Calculated properties

Formula & Symmetry & Theory & Theoretical VBM–CBM gap [eV] \\
\hline
trigonal beryllium cadmium zinc telluride (BeCdZnTe3) & P3m1 & GLLB-SC & 1.91 \\